Simulation summary

[Co(C2H7NO)(H2O)4]3+ cation in aqueous media, octahedral, singlet, ligand bound by 1 alcohol OH and 1 amine N, protonated at coordinated alcohol O; ligand, in any protonation state: ethanolamine
functional: B3LYP-D4/C-PCM with no outer waters
bond length from Co to the ligand's alcohol OH: 1.912 Å
bond length from Co to the ligand's amine N: 1.923 Å
shortest bond length from Co to water: 1.920 Å
longest bond length from Co to water: 1.959 Å